First-principles data

| compound | case | theory | remark | core-level Zn 2p3/2 binding-energy shift (relative to the substrate's own line) [eV] | initial-state part of the Zn 2p3/2 shift (relative to the substrate's own line) [eV] |
|---|---|---|---|---|---|
| hydroxylated (0001) surface of wurtzite ZnO with 5.6 bridging OH groups per nm² | surface Zn atom (bonded to 4 O; 1.2 Å below the adsorbate-free surface's top heavy atom) beside intact adsorbed H2S, adsorbate coverage of 0.92 per nm² | r2SCAN ΔSCF on r2SCAN+rVV10 geometries | its lab check passed, but had no case like this; the slab has an unscreened polarization field; the slab's own field lowers the top's lines by roughly 0.2 eV against the substrate's; at best metastable, as a reacted form is lower; a bond of the surface opens | 0.03 | -0.20 |